| crystal | system | functional | remark | C 1s binding energy (referenced to the vacuum level of the adsorbate-free surface, calibrated to one measured line) [eV] |
|---|---|---|---|---|
| clean hexagonal La₂O₃(0001) | C atom (bonded to H and 2 C, and to La of the surface) of intact adsorbed acetylacetone (enol), coverage 0.83 × 10¹⁴ cm⁻² | r2SCAN ΔSCF on r2SCAN+rVV10 geometries | its lab check passed, but had no case like this; at best metastable, as a reacted form is lower; a little less sure, as it converged slowly | 288.22 |
| bare a-HfO₂ | C atom (in C2H3O2; bonded to 2 O and C) of reacted acetic acid (split into C2H3O2 (on Hf) and H (on O)), coverage 0.84 × 10¹⁴ cm⁻² | HSE06 ΔSCF on r2SCAN+rVV10 geometries | its lab check passed, but had no case like this; one small patch, and a learned potential made the glass; other products may be lower; less sure, as electrons probably drifted into a level that the hole pulls down | 294.19 |